Simulation summary

| formula | space group | case | experimental value | theory | result |
|---|---|---|---|---|---|
| Ba<sub>5</sub>Ge<sub>3</sub>(112) surface | P4/ncc | - | - | DFT-r2SCAN | workfunction 1.87 eV |
| FePd2 | P-3m1 | (01-11) surface | - | DFT-r2SCAN | workfunction 4.83 eV |
| Y3W2SbO12 | Pc | - | - | DFT-r2SCAN | G 69 GPa; modulus of elasticity in tension 176 GPa |
| NiPdSb<sub>2</sub>(10-12) surface | P-3m1 | NM calculation | - | r2SCAN+rVV10 | surface formation energy 1.14 J m-2 |
| Cd<sub>20</sub>PdSe<sub>21</sub> | C2/m | - | - | DFT-HSE06 | V/N 23.1 Å³ per atom |
| AlCu<sub>17</sub>P<sub>9</sub> | Pmm2 | - | - | DFT-r2SCAN | bulk modulus B 128 GPa |
| ordered Ga<sub>0.5</sub>Al<sub>0.5</sub>N | I-42d | - | - | DFT-r2SCAN | G 122 GPa; modulus of elasticity in tension 304 GPa |
| AgCd<sub>2</sub>InS<sub>4</sub> | Pmn2<sub>1</sub> | - | - | r2SCAN+rVV10 | formation energy from the elements -0.67 eV atom⁻¹ |
| Ta3N5 | Cmcm | - | density = 9.85 g/cm³ | DFT-r2SCAN | ρ 9.95 g/cm3; ΔE vs. competing phases -114 meV atom⁻¹; cohesive energy per atom 7.25 eV atom⁻¹ |
| full-Heusler Ru<sub>2</sub>SnZr | - | - | - | DFT-r2SCAN | V/N 16.6 Å³ per atom |
| BeGaN<sub>3</sub>Si | Cc | - | - | DFT-r2SCAN | formation energy from the elements -1.12 eV atom⁻¹ |
| In<sub>3</sub>Pt<sub>2</sub>(0001) surface | P3m1 | - | - | DFT-r2SCAN | surface formation energy 0.96 J m-2 |
| Al<sub>2</sub>S<sub>10</sub>Si<sub>3</sub>Sr | P4/mcc | - | - | r2SCAN+rVV10 | bulk modulus B 24 GPa |
| S<sub>14</sub>V<sub>7</sub>Y | P-3 | - | - | DFT-HSE06 | calculated E<sub>g</sub> 1.06 eV |
| KNi2P4 | I4/mmm | (110) surface, no spin | - | DFT-PBEsol | surface formation energy 0.68 J m-2 |
| CoMg<sub>3</sub>O<sub>4</sub> | Pm-3m | - | - | r2SCAN+U | V/N 9.4 Å³ per atom |
| B<sub>2</sub>C<sub>14</sub>CsLi | Amm2 | - | - | DFT-PBEsol | G 71 GPa; modulus of elasticity in tension 177 GPa |
| As<sub>2</sub>GaNaSr<sub>3</sub>Te<sub>2</sub> | P2<sub>1</sub>/c | - | - | r2SCAN+rVV10 | magnetic moment per atom 0.00 μB/atom |
| CaN<sub>2</sub>Sn | Pna2<sub>1</sub> | - | - | r2SCAN+rVV10 | V/N 16.3 Å³ per atom |
| Co4TlAs12 | Im-3 | - | - | DFT-r2SCAN | magnetic moment per atom 0.00 μB/atom |
| AlHf<sub>4</sub>N<sub>2</sub> | Cmcm | - | - | DFT-r2SCAN | G 106 GPa; modulus of elasticity in tension 267 GPa |
| R-Nb<sub>2</sub>O<sub>5</sub> | - | element: O | - | r2SCAN, initial state alone | average O 1s binding energy in the initial-state approximation 526.87 eV; largest initial-state O 1s core-level shift between any two sites 0.46 eV |
| Co<sub>7</sub>Si<sub>4</sub>Ti<sub>4</sub> | P4<sub>2</sub>/nmc | - | - | DFT-r2SCAN | V/N 12.1 Å³ per atom |
| C<sub>3</sub>Lu<sub>2</sub>ScY | P222<sub>1</sub> | - | - | DFT-HSE06 | calculated E<sub>g</sub> 1.09 eV |